{"compound": "BeGaAlO4", "space_group": "Pnma", "method": "GGA-PBEsol", "computed E_g^dir [eV]": 4.54}
{"compound": "ordered MgTe0.5Se0.5", "space_group": "#160", "method": "HSEsol", "volume [Å³ per atom]": 29.3}